Calculated properties

compound & system & theory & remark & result \\
\hline
Ru(dmbd)(CO)$_3$(ads) → Ru(CO)$_3$(ads) + dmbd(ads) on Ru(0001) bearing 7.5 CO per square nanometre & 1.59 nm² cell, dmbd: 2,3-dimethylbutadiene & harmonic transition-state theory on optB88-vdW//rev-vdW-DF2 & the same calculation in rev-vdW-DF2 missed its lab check on clean surfaces' barriers; DFT didn't follow the whole path; an earlier saddle may be higher; may be too fast, as any rise to the separated fragments isn't counted & log10(k$_1$/s⁻¹), forward step, T = 200 °C -13.1; log10(k$_1$/s⁻¹), forward step, T = 300 °C -8.7; log10(k$_1$/s⁻¹), forward step, T = 400 °C -5.7; log10 of the unblocked reaction probability per gas-surface encounter at 300 °C (no blocking by the layer) -3.0 \\
the reaction NiO(iPr-dad)* → NiO* + iPr-dad* on Ni(111) & iPr-dad: 1,4-diisopropyl-1,4-diazabutadiene & harmonic transition-state theory on rev-vdW-DF2 & this method missed its lab check on barriers & log10(k$_1$/s⁻¹), forward step, T = 200 °C 1.2; log10(k$_1$/s⁻¹), forward step, T = 300 °C 3.2; log10(k$_1$/s⁻¹), forward step, T = 400 °C 4.6; base-10 logarithm of the per-site reverse rate constant in s⁻¹ at 300 °C and unit coverages 9.9 \\
RhCl(CO)$_2$* → Rh(CO)$_2$* + Cl* on Rh(211) precovered with 10.3 B/nm² & 1.07 nm² cell & harmonic transition-state theory on rev-vdW-DF2 & this method missed its lab check on clean surfaces' barriers; it may split as it lands; may be too fast, as any rise to the separated fragments isn't counted & log10(k$_1$/s⁻¹), forward step, T = 200 °C 9.2; log10(k$_1$/s⁻¹), forward step, T = 300 °C 9.8; log10(k$_1$/s⁻¹), forward step, T = 400 °C 10.2 \\
the reaction N2H4* → 2 NH2* on Mo(110) precovered with 7.1 CO per nm² & 1.12 nm² cell & harmonic transition-state theory on rev-vdW-DF2 & this method missed its lab check on clean surfaces' barriers & log10(k$_1$/s⁻¹), forward step, T = 200 °C 7.5; log10(k$_1$/s⁻¹), forward step, T = 300 °C 8.6; log10(k$_1$/s⁻¹), forward step, T = 400 °C 9.3; base-10 logarithm of the per-site reverse rate constant in s⁻¹ at 300 °C and unit coverages -10.6 \\
reaction HfHCpCl* → HfCpCl* + H* on Hf/N-terminated HfN(100) & - & harmonic transition-state theory on optB88-vdW//rev-vdW-DF2 & the same calculation in rev-vdW-DF2 missed its lab check on barriers & log10(k$_1$/s⁻¹), forward step, T = 200 °C 3.3; log10(k$_1$/s⁻¹), forward step, T = 300 °C 5.1; log10(k$_1$/s⁻¹), forward step, T = 400 °C 6.3; base-10 logarithm of the per-site reverse rate constant in s⁻¹ at 300 °C and unit coverages 9.5 \\
step in which adsorbed Al(CH$_3$)$_3$ and adsorbed NiCl$_2$ react to give adsorbed Al(CH$_3$)$_3$Cl and adsorbed NiCl on Al-terminated Ni$_2$Al$_3$(10-11) & - & harmonic transition-state theory on RPBE//rev-vdW-DF2 & further bonds break past the saddle & common logarithm of the rate constant of the forward reaction in s⁻¹ per site, at 200 °C and unit coverages 2.3; common logarithm of the rate constant of the forward reaction in s⁻¹ per site, at 300 °C and unit coverages 3.9; common logarithm of the rate constant of the forward reaction in s⁻¹ per site, at 400 °C and unit coverages 5.1; base-10 logarithm of the per-site reverse rate constant in s⁻¹ at 300 °C and unit coverages 3.3 \\
Al(CH$_3$CH(CH$_2$)CH$_3$)Cl(ads) → Al(CH$_3$CH(CH$_2$)CH$_3$)(ads) + Cl(ads) on D0₂₃ ZrAl$_3$(110) (Al-terminated) & - & harmonic transition-state theory on optB88-vdW//rev-vdW-DF2 & the same calculation in rev-vdW-DF2 missed its lab check on barriers & log10(k$_1$/s⁻¹), forward step, T = 200 °C 11.2; log10(k$_1$/s⁻¹), forward step, T = 300 °C 11.4; log10(k$_1$/s⁻¹), forward step, T = 400 °C 11.6; base-10 logarithm of the per-site reverse rate constant in s⁻¹ at 300 °C and unit coverages 12.0 \\
the reaction Ru(dmbd)(CO)3* → Ru(CH3C(CH2)C(CH2)CH2)(CO)3* + H* on Al-terminated RuAl(100) precovered with 22.3 Ru per nm² & 1.61 nm² cell, dmbd: 2,3-dimethylbutadiene & harmonic transition-state theory on r2SCAN+rVV10//rev-vdW-DF2 & the same calculation in rev-vdW-DF2 missed its lab check on clean surfaces' barriers; may include the slab's own magnetism; an adsorbed state may be short-lived; it may split as it lands; the search may have missed a lower arrangement of the layer; may be too fast, as any rise to the separated fragments isn't counted & log10(k$_1$/s⁻¹), forward step, T = 200 °C 10.9; log10(k$_1$/s⁻¹), forward step, T = 300 °C 11.3; log10(k$_1$/s⁻¹), forward step, T = 400 °C 11.6 \\